{"compound": "CdGeK2Se4", "space_group": "I-42m", "method": "r2SCAN+rVV10", "hole effective mass in the ab plane [m0]": 1.0, "hole effective mass along the c axis [m0]": 1.4}
{"compound": "GeRbScTe3", "space_group": "P2_1/m", "method": "r2SCAN+rVV10", "effective mass of holes in the b direction [m0]": 0.80, "hole effective mass along [101] [m0]": 0.89, "m*_h (14° off [10−1]) [m0]": 49}
{"compound": "CuBr-IV", "space_group": "P4/nmm", "method": "r2SCAN+rVV10", "hole effective mass in the ab plane [m0]": 1.3, "hole effective mass along the c axis [m0]": 2.1, "lab value": "CuBr (F-43m): hole mass 1.4 m_e"}
{"compound": "Ag2GeTe3", "space_group": "Cc", "method": "r2SCAN+rVV10", "hole effective mass at 4° from the normal to the ab plane [m0]": 0.19, "effective mass of holes in the b direction [m0]": 0.87, "hole effective mass at 4° from the a axis [m0]": 1.5}